Computed values

transition-state theory on r2SCAN+rVV10 gives the reaction O-H* + Hf(NMe2)4 → O-Hf(NMe2)3* + HNMe2 (Hf(NMe2)4 = tetrakis(dimethylamido)hafnium) at a full inhibitor layer of benzoic acid (bound by PhCOOH + OH* → C7H5O2* + H2O; 5.0 per nm²) on amorphous HfO2 with 6.7×10¹⁴ OH/cm² (lateral cell area 1.19 nm², under 10 Pa of gas) (remark: not checked against measurements; from a constrained structure, not a true saddle; one patch of a glass that a learned potential made; the final products' energy is unknown; with estimated vibrations) a log10 of the net rate per site in s⁻¹, ignoring competing reactions (150 °C) of -101.8, a log10 of the net rate per site in s⁻¹, ignoring competing reactions (250 °C) of -83.4 and a log10 of the net rate per site in s⁻¹, ignoring competing reactions (350 °C) of -70.8. transition-state theory on rev-vdW-DF2//r2SCAN+rVV10 predicts that MoO2Cl2 adsorbed on a full inhibitor layer of CF3C2H4SH (bound by CF3C2H4SH → C3H4SF3* + ½ H2; 5.9 per nm²), less one molecule per cell, on bare Mo(110) (1.54 nm² cell, gas at 10 Pa) (remark: not checked against measurements; it binds more strongly between the inhibitors; the reference layer relaxed to a lower form; with estimated vibrations) has a log10 of the equilibrium fractional coverage by the intact molecule, ignoring reactions (400 °C) of -11.0. transition-state theory on optB88-vdW//r2SCAN+rVV10 predicts that MoF6 adsorbed on a full inhibitor layer of aniline (bound by aniline → C6H6N* + ½ H2; 2.7 per nm²), less one molecule per cell, on bare W(110) (1.48 nm² cell) (remark: not checked against measurements; with estimated vibrations) has a Arrhenius activation energy of molecular desorption (400 °C) of 4.16 eV, a log10 of the rate constant of molecular desorption in s⁻¹ (250 °C) of -23.5, a log10 of the rate constant of molecular desorption in s⁻¹ (400 °C) of -14.6 and a log10 of the rate constant of molecular desorption in s⁻¹ (550 °C) of -8.9. transition-state theory on r2SCAN+rVV10 gives the reaction C6H11O* + H* → C6H12O at a full inhibitor layer of 3-hexyne (bound by hexyne + H* → C6H11*; 3.1 per nm²) on TiN(111) with θ(O) = 1 at the next N sites and θ(H) = 1/3 on top of the O (in-plane cell area 1.62 nm²) (remark: this method missed its lab check on layers' densities and losses; the loss may only thin the layer) a log10 of the net rate per site in s⁻¹, ignoring competing reactions (150 °C) of -10.0, a log10 of the net rate per site in s⁻¹, ignoring competing reactions (250 °C) of -4.4, a log10 of the net rate per site in s⁻¹, ignoring competing reactions (350 °C) of -1.0 and a log10 of the net rate per site in s⁻¹, ignoring competing reactions (450 °C) of 1.1. transition-state theory on optB88-vdW//r2SCAN+rVV10 gives bis(ethylcyclopentadienyl)ruthenium adsorbed on a full inhibitor layer of 1,2-ethanedithiol (bound by ethanedithiol → C2H5S2* + ½ H2; 6.1 per nm²) on clean (111) facet of Cu (in-plane cell area 1.48 nm²) (remark: not checked against measurements; with estimated vibrations) a Arrhenius activation energy of molecular desorption (250 °C) of 0.77 eV, a log10 of the rate constant of molecular desorption in s⁻¹ (150 °C) of 9.1, a log10 of the rate constant of molecular desorption in s⁻¹ (250 °C) of 10.8 and a log10 of the rate constant of molecular desorption in s⁻¹ (350 °C) of 12.0. optB88-vdW//r2SCAN+rVV10 gives the reaction Ru(tmm)(CO)3 → Ru(tmm)(CO)2* + CO* (Ru(tmm)(CO)3 = tricarbonyl(trimethylenemethane)ruthenium) at a full inhibitor layer of 1-octanethiol (bound by OctSH → C8H17S* + ½ H2; 5.7 per nm²), less one molecule per cell, on clean (0001) facet of Ru (in-plane cell area 1.57 nm²) (remark: not checked against measurements; the inhibitors move aside, over an unknown barrier; the reference layer relaxed to a lower form) a reaction energy (from the separated reactants to the adsorbed products) of -0.85 eV. transition-state theory on HSE06-D3(BJ)//r2SCAN+rVV10 predicts that tetrakis(dimethylamido)molybdenum adsorbed on a full inhibitor layer of bis(dimethylamino)dimethylsilane (bound by SiMe2(NMe2)2 + H* → SiC4H12N* + C2H7N; 2.1 per nm²) on amorphous SiO2 with 4.1×10¹⁴ OH/cm² (in-plane cell area 1.45 nm²) (remark: not checked against measurements; one patch of a glass that a learned potential made; the slab has a lower form; with estimated vibrations) has a log10 of the rate constant of molecular desorption in s⁻¹ (150 °C) of 12.0. transition-state theory on HSE06-D3(BJ)//r2SCAN+rVV10 gives tetrakis(ethylmethylamido)hafnium adsorbed on (OH + H)/Si(100)-(2×1) (1 OH and 1 H per dimer, all OH on the same side of the row) (in-plane cell area 1.18 nm²) (remark: not checked against measurements; crowded by its periodic images) a Arrhenius activation energy of molecular desorption (250 °C) of 1.21 eV, a log10 of the rate constant of molecular desorption in s⁻¹ (150 °C) of 7.7, a log10 of the rate constant of molecular desorption in s⁻¹ (250 °C) of 10.5 and a log10 of the rate constant of molecular desorption in s⁻¹ (350 °C) of 12.3.